DFT results

Within optB86b-vdW, an antiparallel bilayer of GaSe-type InS on SnSe2 in AbC AccA stacking (stacking notation starts at the bottom, capitals mark anions, common in-plane lattice imposed on the layers) (remark: not checked against measurements; sensitive to the choice of valence shells) is found to have a van der Waals gap (distance between facing atomic planes) of 3.012 Å.
Within rev-vdW-DF2, a van der Waals bilayer of MoSSe in AbA BcB registry with the Se sides of its two Se-Mo-S layers facing each other (+4% in-plane biaxial strain, sites labeled bottom to top, uppercase for anions and lowercase for cations) (remark: not checked against measurements; sensitive to the choice of valence shells) is found to have a van der Waals gap (distance between facing atomic planes) of 3.131 Å.
Within r2SCAN+rVV10, a bilayer of boron phosphide on WSSe (S-W-Se from the bottom) in AbA Bc stacking (stacking notation starts at the bottom, capitals mark anions, common in-plane lattice imposed on the layers) (remark: not checked against measurements) is found to have a van der Waals gap (distance between facing atomic planes) of 3.463 Å, an electrostatic potential offset between vacuum plateaus (top minus bottom) of 789.9 mV, a rigid-layer shear mode frequency of 28.2 1/cm, a rigid-layer LBM frequency of 53.8 1/cm and an electron transfer between the layers (positive when the upper layer gains electrons) of -4.11 ×10¹² cm⁻².
a bilayer of GaSe-type Ga2SSe (Se-Ga-Ga-S from the bottom) on SnS2 in AbC AccA stacking (stacking notation starts at the bottom, capitals mark anions, common in-plane lattice imposed on the layers) was studied in DFT (LDA) (remark: not checked against measurements), where its van der Waals gap (distance between facing atomic planes) equals 2.953 Å, its electrostatic potential offset between vacuum plateaus (top minus bottom) equals -68.1 mV, its rigid-layer shear mode frequency equals 18.8 1/cm and its rigid-layer LBM frequency equals 31.4 1/cm.